Computed values

ZrNiCuAl in F-43m / PET-OMAD-S (machine-learned potential) / Voigt–Reuss–Hill shear modulus: 39.72 GPa / Young's modulus E in the Hill approximation: 108.8 GPa / C11: 182.0 GPa / C12: 118.1 GPa / C44: 45.93 GPa / polycrystalline Poisson's ratio ν (Hill average): 0.370
Mo5Ge2Si3 in P4/mmm / PET-OMAD-S (machine-learned potential) / Voigt–Reuss–Hill shear modulus: 43.68 GPa / Young's modulus E in the Hill approximation: 122.4 GPa / C11: 239.4 GPa / C12: 187.4 GPa / C13: 193.2 GPa / C33: 236.7 GPa